DFT results

The band of the wag of SbH2 bonded to Si (mixed with the motion of the slab's own bonds; one mode per cell) at the reacting site after the step SbH3(g) → SbH2* + H* (at two bonded surface atoms (bare Si and bare Si)) on Si(110) surface with all other sites capped by H (1.3 nm² cell) was studied in rev-vdW-DF2 (remark: the product may have lower forms), where its harmonic normal-mode frequency equals 508 cm-1.
A gain peak (mostly the antisymmetric C-H stretch of CH3 bonded to O; the lower in wavenumber of 2 such) in the infrared difference spectrum (after less before, reacting groups only, field normal to the surface, 20 cm-1 line width) of the step O-H* + SiPh(OMe)3 → O-SiPh(OMe)2* + MeOH on amorphous SiO2 with 4.1 OH per nm² (1.5 nm² cell) was studied in r2SCAN+rVV10 (remark: such values missed their lab check in r2SCAN+rVV10; one small patch, and a learned potential made the glass; the product may have lower forms), where its harmonic normal-mode frequency equals 3063 cm-1.